* Y2Pd5Pt in Pbam, No. 55: r²SCAN Y 4d contribution to N(E_F) in states per eV per Y atom 0.33, Pd 4d contribution to N(E_F) in states per eV per Pd atom 0.33, Pt 5d contribution to N(E_F) in states per eV per Pt atom 0.50